high-temperature clinoenstatite (magnesium metasilicate) by HSE06@PBE => theoretical energy gap 6.50 eV; vs observed: MgSiO3 (enstatite, Pbca): band gap 8.8 eV (300 K, normal-incidence specular reflectance)
(100) Al4N3F3 surface (C2), slab thickness = 4.1 Å by DFT (PBEsol) => electron affinity χ 3.98 eV
cesium hexachlororhenate (Fm-3m) by RPBE => largest atomic spin magnetic moment 2.223 μ_B
ordered Ta0.2Nb0.8N (P-6m2), Ta_Nb^× (site 1 of 2), 40-atom host supercell by DFT (PBEsol) => near-Fermi-level density of states (DOS, window half-width ≈ 0.4 eV) 0.116 states/eV per atom
thallous iodide (I4/mmm), Tl_i^×, biaxially strained by +1% in the (001) plane, cell of 32 atoms by DFT (PBEsol) (remark: doubtful) => total magnetization of the cell 0.208 μ_B, largest atomic spin magnetic moment 0.025 μ_B
Mn3Sn (P6_3/mmc), Ga_Sn, 1 of 6 replaced by DFT (PBE) (remark: doubtful: it includes the strain energy of another functional's geometry) => energy of substitution -0.18 eV
HfCoSi (F-43m), (110) surface, 4.0 Å film by PET-OMat-S (machine-learned potential) => surface energy 1.64 J m⁻²
Fe2Co3Ga (P4/mmm), Ga_Fe^×, 24-atom host supercell, chemical potentials taken from the elemental phases by DFT (PBEsol) => defect formation energy -0.66 eV
Hf2WTiO8 (Cmmm), neutral Hf vacancy, 24-atom cell by DFT-LDA (remark: doubtful) => near-Fermi-level density of states (DOS, window half-width ≈ 0.4 eV) 0.000 states/eV per atom
W3MoSi8 (Cmmm), neutral W vacancy (site 2 of 2), 36-atom cell, from the pure elements by DFT (PBE) => defect formation energy 3.05 eV
(010) TiGeSi surface (C2/c), slab thickness = 8.4 Å by DFT (PBE) (remark: doubtful: it includes the strain energy of another functional's geometry) => surface energy 1.40 J m⁻²
gamma-indium monoselenide (R3m) by DFT-LDA (remark: doubtful: the gap is so narrow that the bands may be crossed or inverted) => theoretical direct band gap 0.102 eV; vs observed: smallest direct gap 1.35 eV (rhombohedral)
InGaSb2 (P3m1) by RPBE => theoretical energy gap 0.00 eV; vs observed: Ga0.5In0.5Sb (alloy, F-43m): band gap 0.43 eV
ordered Si0.5Ge0.5 (Cm), V_Si^× (next to 2 Ge and 2 Si), Ge-rich limit, 36-atom supercell by SevenNet-l3i5 (machine-learned potential) => defect formation energy 2.22 eV
(0001) stannic oxide surface (P3_221), slab thickness = 8.5 Å by DFT (PBE) => nearest-neighbor distance averaged over all atoms 1.976 Å, slab thickness between the outermost nuclei 6.115 Å, shortest interatomic distance 1.940 Å
BiSbSe2Te (R3m), freestanding sheet, number of layers: 1 by DFT (PBEsol) => electron affinity χ 4.76 eV